Simulation summary

crystal, space group, system, theory, remark, result
ceria (CeO2), #225, "manganese dopant on a cerium site, in the growth that favours it most, with chemical potentials relative to the elements of -4 eV for Mn and -8.97 eV for Ce", r2SCAN with HSE06 band edges, not checked against measurements, E_form at the VBM (q = +3) -0.35 eV; E_form at the VBM (q = +2) 0.40 eV; E_form at the VBM (q = +1) 1.37 eV; E_form at the VBM (q = 0) 3.03 eV; E_form at the VBM (q = -1) 4.42 eV; formation energy for EF in the middle of the band gap 2.61 eV
zircon (ZrSiO4), -, "molybdenum-for-silicon substitution (Mo_Si), under the most favourable growth conditions for the dopant, Δμ_Mo = -2.09 eV and Δμ_Si = -5.06 eV relative to the elemental phases", r2SCAN with HSE06 band edges, an unsure finite-size correction; not checked against measurements, E_form at the VBM (q = -4) 26.06 eV